DFT (r2SCAN) predicts that GeO2 (Pna21) has a zz component of the Ge electric-field-gradient tensor in its principal axis system of -1.43 ×10²¹ V/m², an asymmetry parameter η of the Ge EFG tensor of 0.97, a modulus of the germanium nuclear quadrupole coupling e²Qq/h of 6.77 MHz and a maximum germanium nuclear quadrupole resonance (NQR) frequency of 1.04 MHz.
DFT (r2SCAN) gives Al6Ag2Pd (Immm, No. 71) a zz component of the Pd electric-field-gradient tensor in its principal axis system of 0.79 ×10²¹ V/m², an asymmetry parameter η of the Pd EFG tensor of 0.75, a modulus of the palladium nuclear quadrupole coupling e²Qq/h of 12.7 MHz, a maximum palladium nuclear quadrupole resonance (NQR) frequency of 3.49 MHz, a zz component of the Ag electric-field-gradient tensor in its principal axis system of -0.65 ×10²¹ V/m² and an asymmetry parameter η of the Ag EFG tensor of 0.02.
r2SCAN+rVV10 predicts that GaSiSe (R-3m, No. 166) has a zz component of the Se electric-field-gradient tensor in its principal axis system of -13.0 ×10²¹ V/m² and an asymmetry parameter η of the Se EFG tensor of 0.00.
DFT (r2SCAN) gives caesium hydrogen monofluorophosphate (CsHPO3F) (P-1, No. 2) a zz component of the Cs electric-field-gradient tensor in its principal axis system of -3.32 ×10²¹ V/m², an asymmetry parameter η of the Cs EFG tensor of 0.69, a modulus of the cesium nuclear quadrupole coupling e²Qq/h of 0.276 MHz, a maximum cesium nuclear quadrupole resonance (NQR) frequency of 0.056 MHz, a zz component of the H electric-field-gradient tensor in its principal axis system of 2.05 ×10²¹ V/m² and an asymmetry parameter η of the H EFG tensor of 0.14.